Simulation summary

formula  space group  case  functional  theoretical band gap [eV]
Al2AsSb  R3m  (11-20) surface, 10.5 Å film  WC  0.50